First-principles data

compound, space group, system, functional, result
LaPdCd, P31m, "neutral antisite cadmium on the lanthanum sublattice, 27-site supercell", optPBE-vdW, DOS within ~0.4 eV of EF 0.688 states/eV per atom
Pt5SnP, P4/mmm, "neutral platinum vacancy (11-fold site), 28-atom supercell, referenced to the pure elements", r²SCAN, energy of formation 0.48 eV